Calculated properties

(11-20)-oriented NbTa2CN2 surface (P3m1, No. 156), t_film = 7.4 Å by HSE06 hybrid DFT (remark: doubtful: it includes the strain energy of another functional's geometry) => surface energy per unit area 3.1 J m-2
(010)-oriented OsMgO4 surface (Cmmm, No. 65), t_film = 6.5 Å by DFT (PBEsol) => surface energy per unit area 0.7 J m-2
(001)-oriented nickel diantimonide surface (Pa-3, No. 205), t_film = 6.2 Å by r2SCAN+rVV10 => surface energy per unit area 0.8 J m-2
(11-20)-oriented GaBN2 surface (P3m1, No. 156), t_film = 5.7 Å by HSE06 hybrid DFT => surface energy per unit area 0.1 J m-2
Mg2RhSi (P63/mmc), (10-10) surface, 7.2 Å film by DFT (PBEsol) => surface energy per unit area 1.7 J m-2
(110)-oriented Al2NP surface (Pmc21, No. 26), t_film = 15.1 Å by PET-OMAD-S+D3(BJ) (machine-learned potential) => surface energy per unit area 1.3 J m-2
Pd8CuSi2 (Immm), (001) surface, 17.1 Å film by DFT (PBEsol) => surface energy per unit area 1.8 J m-2
(110)-oriented NiCoZr2Sb2 surface (I-42d, No. 122), t_film = 6.4 Å by HSE06 hybrid DFT (remark: doubtful: it includes the strain energy of another functional's geometry) => surface energy per unit area 1.5 J m-2
(001)-oriented Ru4YP2 surface (P42/mnm, No. 136), t_film = 7.5 Å by HSE12s (remark: doubtful: it includes the strain energy of another functional's geometry) => surface energy per unit area 2.4 J m-2
(10-11)-oriented Ga6Cu8Ni surface (R-3, No. 148), t_film = 11.0 Å by r2SCAN meta-GGA => surface energy per unit area 1.3 J m-2
(100)-oriented BPSe4 surface (I-4, No. 82), t_film = 11.2 Å by r2SCAN meta-GGA => surface energy per unit area 0.3 J m-2
HgZnTe2 (I-42d), (110) surface, 6.7 Å film by r2SCAN meta-GGA => surface energy per unit area 0.2 J m-2